Computed values

Compound, Symmetry, System, Method, Remark, Result
InKC2O6, R-3, -0.8% (0001) biaxial strain, HSE, -, mean atomic volume 13.3 Å³ per atom
AlGaInAs3, P3m1, -3% [0001] uniaxial strain, GGA-PBEsol, -, mean atomic volume 24.1 Å³ per atom
ordered Hg0.5Zn0.5SnSb2, I-4, under an applied pressure of 4.5 GPa, r²SCAN, doubtful: the gap is so narrow that the bands may be crossed or inverted, calculated VBM–CBM gap 0.03 eV
Al6CuAg, Cmmm, -, GGA-PBEsol, -, ρ(300 K) 5.0 micro-ohm cm
Ba4N2HI, R-3m, -, optB88-vdW, -, lowest zone-centre optic mode frequency (negative when imaginary) 25.93 cm-1
Ni3FeB2, Fmm2, -, GGA-PBEsol, not the ground state, mean atomic volume 8.5 Å³ per atom
Sn3GaCa4Ba4, P1, -, PET-OMAD-S (machine-learned potential), -, formation energy per atom -0.43 eV atom⁻¹
Cs3ClBr2, P-3m1, -, r²SCAN, -, electron effective mass m* 0.40 m_e